Simulation summary

| Crystal | Space group | Theory | Result |
|---|---|---|---|
| SrRu2Se6 | P-31m | DFT-LDA | DOS within ~0.2 eV of EF 0.416 states/eV per atom |
| HfNiSiAs | P4/nmm | SOGGA | DOS within ~0.2 eV of EF 0.720 states/eV per atom; spin polarization ratio near the Fermi energy -17.27 %; maximum atom-resolved spin moment 0.119 μB |